Simulation summary

compound; functional; result
a Σ19(331) grain boundary in Cu; r²SCAN; "grain boundary formation energy 0.916 J/m2; excess volume V_ex 0.262 Å; area-specific resistance 0.204 fΩ m²"
Ru(10-11) GB; LDA (VASP, on a learned potential's structure, mesh ang: 32); grain boundary formation energy 0.65 J/m2
a Σ9(221) grain boundary in Mo; r²SCAN; "grain boundary formation energy 2.273 J/m2; excess volume V_ex 0.272 Å"